Compound & System & Method & Remark & kB T² d ln k_des/dT for molecular desorption at 250 °C [eV] & Decadic logarithm of the molecular desorption rate constant in s⁻¹ at 150 °C & Decadic logarithm of the molecular desorption rate constant in s⁻¹ at 250 °C & Decadic logarithm of the molecular desorption rate constant in s⁻¹ at 350 °C \\
\hline
model SiOCH: methylated a-SiO2, 2.8 Si-CH3 nm⁻², 1.4 OH nm⁻² & bis(cyclopentadienyl)ruthenium adsorbed on a full inhibitor layer of acetic acid (bound by AcOH + OH* → C2H3O2* + H2O; 0.7 per nm²), 1.45 nm² cell & transition-state theory on optB88-vdW//r2SCAN+rVV10 & not checked against measurements; one patch of a glass that a learned potential made; the slab may have a lower form; with estimated vibrations & 0.62 & 8.9 & 10.4 & 11.3 \\